DFT results

r²SCAN+rVV10 with HSE06 band edges gives P63/mmc LiNbO2(0001) on P41212 SiO2(101) a valence band lineup (LiNbO2 measured from SiO2) of 3.84 eV and a conduction band lineup (LiNbO2 measured from SiO2) of -1.36 eV.